Compound  Theory  Remark  Result
Mg2GeO4(110) (Fd-3m)/Ba4Ta2O9(10-10) (P6_3/m), lattice match 2  r2SCAN+rVV10  -  W_sep 1.06 J/m^2; shortest nearest-neighbor distance across the interface 1.87 Å; interface dipole 0.800 eV
In(101) (I4/mmm)/Ir3Ge7(110) (Im-3m)  r2SCAN+rVV10  -  W_sep 1.83 J/m^2; shortest nearest-neighbor distance across the interface 2.68 Å; interfacial contact potential -0.785 eV
YSi(001) (Cmcm)/HoS(100) (Fm-3m)  r2SCAN+rVV10  -  W_sep 1.33 J/m^2; shortest nearest-neighbor distance across the interface 2.82 Å; interfacial contact potential 0.751 eV
Pm-3m NbIr3(110) on I41/amd ScVO4(101)  r2SCAN+rVV10  this method failed a lab check: work of separation  W_sep 1.91 J/m^2
Cu6Sn5(100) (C2/c)/TmAu(110) (Pm-3m)  r2SCAN+rVV10  -  W_sep 2.16 J/m^2; shortest nearest-neighbor distance across the interface 2.68 Å; interfacial contact potential 0.870 eV
YCu5(0001) (P6/mmm)/HfSi2(010) (Cmcm)  r2SCAN+rVV10  -  W_sep 3.61 J/m^2; shortest nearest-neighbor distance across the interface 2.35 Å; interfacial contact potential -1.30 eV
SnSb2Te4(0001) (R-3m)/Ca2Ge(100) (Pnma)  r2SCAN+rVV10  -  W_sep 1.27 J/m^2; shortest nearest-neighbor distance across the interface 2.69 Å; interface dipole 2.15 eV
P42/mnm Ti2N(210) on Fd-3m HfMo2(111)  r2SCAN+rVV10  -  W_sep 4.56 J/m^2; shortest nearest-neighbor distance across the interface 2.14 Å; interfacial contact potential -0.613 eV
P6/mmm CoSn(10-10) on Fm-3m CaO(100)  r2SCAN+rVV10  this method failed a lab check: work of separation  W_sep 1.00 J/m^2
ZnS(110) (F-43m)/BiTaO4(010) (Pnna)  r2SCAN+rVV10  -  W_sep 0.539 J/m^2; shortest nearest-neighbor distance across the interface 1.96 Å; interface dipole 2.18 eV
Rb2TeCl6(110) (Fm-3m)/Ge(110) (Fd-3m), lattice match 2  r2SCAN+rVV10  -  W_sep 0.777 J/m^2; shortest nearest-neighbor distance across the interface 2.23 Å; interface dipole 0.113 eV
RbGeI3(110) (Pm-3m)/BP(110) (F-43m)  r2SCAN+rVV10  -  W_sep 0.469 J/m^2; shortest nearest-neighbor distance across the interface 2.36 Å; interface dipole 0.722 eV
ZnGa2Te4(100) (I-4)/ScNiBi(100) (F-43m)  r2SCAN+rVV10  -  W_sep 1.07 J/m^2; shortest nearest-neighbor distance across the interface 2.41 Å; interface dipole 1.38 eV
ZrO2(100) (P4_2/nmc)/CaZn2P2(0001) (P-3m1)  r2SCAN+rVV10  -  W_sep 1.23 J/m^2; shortest nearest-neighbor distance across the interface 2.04 Å; interface dipole -1.26 eV
WB2(0001) (P6_3/mmc)/W(111) (Im-3m), lattice match 3  r2SCAN+rVV10  -  W_sep 4.80 J/m^2; shortest nearest-neighbor distance across the interface 2.50 Å; interfacial contact potential 0.692 eV
Im-3m Na(100) on P41212 Ti5Si4(001)  r2SCAN+rVV10  -  W_sep 1.26 J/m^2; shortest nearest-neighbor distance across the interface 2.89 Å; interfacial contact potential -1.72 eV